Computed values

[hybrid DFT (HSE06)] GaP (110) (F-43m) with an AgGaS2 (110) (I-42d) overlayer (remark: this method missed its lab check): valence band discontinuity ΔEv (positive if higher in AgGaS2) = -0.32 eV, conduction band discontinuity ΔEc (positive if higher in AgGaS2) = -0.26 eV
[DFT (r2SCAN)] ErH2 in contact with InGaAs2 (001): specific interfacial energy = -0.37 J/m²
[DFT (r2SCAN)] Ni2Ge in contact with CdSe (10-10): specific interfacial energy = 1.05 J/m²
[r²SCAN with HSE06 band edges] largely disordered Cd3Ir on amorphous ZrO2 with 4.5 O/nm² between them (remark: a learned potential made the glass; doubtful): p-type SBH = 3.006 eV